* β-Ga2O3 (space group C2/m), Cl_O, threefold (two octahedral Ga neighbors) O site, charge +1, no free-carrier scattering, 1e20 defects/cm³, averaged over directions: r2SCAN + T-matrix and Boltzmann transport (remark: this method missed its lab check on dopants that give free carriers; the defect's scattering is probably a little low) lattice thermal conductivity at 300 K (free paths limited by boundaries to 20 nm) 5.55 W/(m K), lattice thermal conductivity at 300 K (free paths limited by boundaries to 100 nm) 8.95 W/(m K), lattice thermal conductivity at 300 K (free paths limited by boundaries to 1000 nm) 13.7 W/(m K)